| Formula | System | Method | Remark | Energy to release F to an interstitial site 7.0 Å into amorphous InGaZnO$_{4}$, Fermi level at the VBM of amorphous InGaZnO$_{4}$ [eV] | E$_{bind}$ (> 0 if bound) relative to interstitial F 7.0 Å into amorphous InGaZnO$_{4}$, E$_{F}$ at mid-gap (a-InGaZnO$_{4}$) [eV] | Binding energy relative to interstitial F 7.0 Å into amorphous InGaZnO$_{4}$, bound positive, Fermi level at the amorphous InGaZnO$_{4}$ conduction band edge [eV] |
|---|---|---|---|---|---|---|
| oxygen vacancy with incorporated fluorine near the interface of amorphous SiO$_{2}$ on amorphous InGaZnO$_{4}$, model 2 | 6.4 Å into the amorphous InGaZnO4 from interface 2 | HSE06 | one site in one model; includes a wider rearrangement of the stack; a lower structure may be missing; not checked against measurements | -2.03 | 1.05 | 1.05 |